Simulation summary

## Sn$_2$PdLaCa [C2/m, monoclinic], 119Sn Mössbauer spectroscopy
r2SCAN results
mean isomer shift against CaSnO3 or SnO2: 1.87 mm/s

## Ca2Cu4Sn3Ge [P-4m2], 119Sn Mössbauer spectrum
r2SCAN results
mean isomer shift against CaSnO3 or SnO2: 1.86 mm/s